DFT results

## WV2MoSe8 (Cm)
rev-vdW-DF2 results
density: 7.015 g/cm3
average nearest-neighbor distance: 2.493 Å
a: 12.78 Å
unit-cell edge length b: 3.311 Å
lattice parameter c: 11.47 Å
cell angle beta (conventional cell): 98.75 degrees

## C4 Si1 Ta2 Ti1 (P3m1, #156), substitutional Bi on the Ta site (Bi<sub>Ta</sub>) (site 1 of 2), on 1 of 8 sublattice sites
AM05 results
remark: doubtful: it includes the strain energy of another functional's geometry
ΔE<sub>sub</sub>: 4.20 eV

## HgGeTe (P3m1), neutral Hg vacancy, 27-atom cell, from the pure elements
r²SCAN-L results
remark: doubtful: it includes the strain energy of another functional's geometry
E<sub>f</sub>: 0.10 eV

## VW2Si6 (Immm), (010) surface, 3.9 Å film
r²SCAN+rVV10 results
remark: doubtful: it includes the strain energy of another functional's geometry
E<sub>surf</sub>: 2.67 J/m2

## IrPt8 (I4/mmm), (100) surface, 8.3 Å film
vdW-DF-cx results
remark: doubtful: it includes the strain energy of another functional's geometry
E<sub>surf</sub>: 2.53 J/m2

## Si7C3 (I-4m2), neutral Si vacancy (site 2 of 4), 50-atom cell, C-rich
r²SCAN results
E<sub>f</sub>: -2.96 eV

## 2H-YCuO<sub>2</sub>, substitutional W on the Cu site (W<sub>Cu</sub>), on 1 of 8 sublattice sites
HSE results
net μ<sub>spin</sub> per cell: 1 Bohr magnetons
maximum local spin moment: 0.841 Bohr magnetons

## Cu5 Rh2 (P-1, #2), neutral H in an interstitial position (H<sub>i</sub>), simulation box of 28 atoms
r²SCAN results
average DOS within approximately ±0.4 eV of the Fermi level: 0.846 states/eV per atom